Q: What does r²SCAN give for neutral V_Mg (site 1 of 3) in SrMg5Y4 [P4/mmm] (40 atoms per supercell, pure elements as reference)?
A: The defect formation enthalpy ΔHf is 1.76 eV.

Task: estimate the PBEsol result for MgAlInSnO6 [R3].
Answer: incompressibility 177 GPa

Task: estimate the r²SCAN result for the RhZn2Ga(0001) surface [P63/mmc] (film thickness 15.8 Å).
Answer: mean NN distance 2.496 Å, film thickness measured between the outermost atomic centers 14.23 Å and shortest interatomic distance d_min 2.416 Å

Q: What does r²SCAN give for P_As (8-fold site) in Ca6As3O2 [Fmmm] (1 in every 9 substituted)?
A: The ΔE_sub is 0.06 eV.

Q: What does MACE-MPA-0 (machine-learned potential) give for YVN2 [P63/mmc]?
A: The formation energy per atom is -1.17 eV atom⁻¹.

Task: estimate the r²SCAN result for the (110) surface of InGaSb2 [I-42d] (11.2 Å film).
Answer: γ_surf 0.51 J/m²

Task: estimate the r²SCAN result for Tc_Ru in FeSi-type ruthenium monosilicide (1 in every 16 substituted).
Answer: ΔE_sub 0.36 eV

Q: What does PBEsol give for the Ti2Ga3(1 0 0) surface [P4/m] (film thickness 9.3 Å)?
A: The vacuum work function is 4.07 eV.

Q: What does N12 give for HfCu4Zn4 [I4/mmm]?
A: The mean density of states in a window of roughly ±0.2 eV centred on EF is 0.320 states/eV per atom.

Task: estimate the PBEsol result for the MgPd5Ag4(1 1 0) surface [P4/mmm] (film thickness 6.7 Å).
Answer: theoretical band-gap energy 0.00 eV

Task: estimate the BEEF-vdW result for the CsYbI3(0 0 1) surface [Pnma] (film thickness 4.2 Å) (remark: doubtful: it includes the strain energy of another functional's geometry).
Answer: γ_surf 0.23 J/m²

Q: What does rVV10 give for a two-dimensional (2D) nanosheet of Hf3Ti2Se10 [C2/m] (1 ML)?
A: The E_vac − E_CBM is 5.42 eV.

Q: What does DD-RSH-CAM give for Rb_Sr in SrH4N2 [Fddd] (1 in every 4 substituted) (remark: doubtful)?
A: The total spin moment ms of the cell is 1 Bohr magnetons.

Task: estimate the r²SCAN result for the Ti3Sn2N5(1 0 0) surface [C2/m] (film thickness 20.0 Å).
Answer: mean density of states in a window of roughly ±0.2 eV centred on EF 0.212 states/eV per atom

Task: estimate the r²SCAN result for the FrK2CrO4(1 0 0) surface [I-42m] (film thickness 9.6 Å).
Answer: E_vac − E_VBM 2.77 eV

Task: estimate the r²SCAN result for the (100) surface of Cd5SSe4 [I-4m2] (4.3 Å film).
Answer: E_vac − E_VBM 5.98 eV

Task: estimate the EAM (force field) result for the Ti4Fe(1 0 0) surface [I4/m] (film thickness 14.1 Å).
Answer: γ_surf 1.77 J/m²

Task: estimate the r²SCAN result for CdSnSb2 [I-42d].
Answer: average volume per atom 35.0 Å³/atom

Task: estimate the PBEsol result for the (001) surface of Ti4MnSe8 [F-43m] (15.5 Å film).
Answer: γ_surf 0.27 J/m²

Task: estimate the AM05 result for Bi_Fe in FeIn2Se4 (iron indium selenide) [I-4] (1 in every 5 substituted).
Answer: theoretical largest eigenvalue gap in the neighborhood of the Fermi level 0.483 eV and theoretical E_gap (HOMO-LUMO) 0.000 eV

Q: What does HSE06 give for As substituting for Te (next to 2 Hg and 2 Zn) in Hg2Zn2SeTe3 [P-4m2] (1 in 12)?
A: The theoretical largest eigenvalue gap in the neighborhood of the Fermi level is 0.557 eV and the theoretical E_gap (HOMO-LUMO) is 0.000 eV.

Task: estimate the HSE06 result for Cd_Mg in MgLaNi2As2 [C2/m] (1 in every 4 substituted).
Answer: mean density of states in a window of roughly ±0.4 eV centred on EF 0.368 states/eV per atom

Task: estimate the r²SCAN result for a slab cut parallel to the (11-20) plane of BaSrCu2Si2 (~8 Å thick, outermost Ba replaced by Cs).
Answer: vacuum work function 2.80 eV

Q: What does PBEsol give for the β-lithium aluminum hydride(0 0 1) surface (film thickness 13.0 Å)?
A: The E_vac − E_CBM is 2.56 eV.